Computed values

Compound & Space group & Case & Theory & Remark & Result \\
\hline
tetragonal NbF4 (niobium tetrafluoride) & I4/mmm & - & HSE & - & theoretical electronic band gap 2.47 eV \\
tetragonal Ti2FeHg & P4/nmm & - & r²SCAN & - & B0 107 GPa \\
Al5As3S3 & Pc & - & HSE & - & theoretical electronic band gap 2.47 eV \\
rhombohedral CuIn15O24 & R-3 & - & r²SCAN & the magnetic order is undecided & largest atom-resolved magnetic moment 1.01 μ_B; net magnetization 0.05 T; magnetic energy difference ΔE = E_other − EFM (lowest-energy other order) 0.0 meV per magnetic atom \\
Ga4NbO8 & C2/m & - & r²SCAN & - & B0 165 GPa \\
rhombohedral CaYZnSbTe2 & R-3m & - & r²SCAN & - & total magnetic moment per atom 0.00 μB per atom \\
K2Ba2Te3 & P4/nmm & - & r2SCAN+rVV10 & - & ρ_calc 4.21 g/cc; E_compound − E_competing phases 51 meV/atom; cohesive energy of the solid 3.65 eV per atom \\
post-perovskite CaPtO3 & - & - & r²SCAN & - & shear modulus 81 GPa; tensile modulus 209 GPa \\
orthorhombic K2As3 & Fddd & - & HSE & - & theoretical min. direct gap 1.19 eV; theoretical E_gap with SO coupling 1.18 eV \\
SrTh2SnBiSb & P3m1 & - & r2SCAN+rVV10 & - & cell volume per atom 34.7 Å3/atom \\
rhombohedral CdIn3Ge3SbO14 & R-3m & - & HSEsol & - & theoretical min. direct gap 2.96 eV; theoretical E_gap with SO coupling 2.80 eV; ρ_calc 7.23 g/cc; E_compound − E_competing phases 18 meV/atom \\
orthorhombic Ba4Cu3O6(O2) & Cmcm & (010)-oriented surface & r²SCAN & - & IP 3.97 eV \\
cubic HfRuIrIn & F-43m & - & GGA-PBEsol & - & cell volume per atom 16.4 Å3/atom \\
(110)-oriented tetragonal Hf2Sb surface & I4/mmm & - & GGA-PBEsol & - & electron work function 3.93 eV \\
orthorhombic SrNi4B & Imma & - & r²SCAN & the magnetic order is undecided & total magnetic moment per atom 0.07 μB per atom \\
(110)-oriented cubic ZnAl7As8 surface & F-43m & - & r²SCAN & - & surface energy γ 0.83 J/m2 \\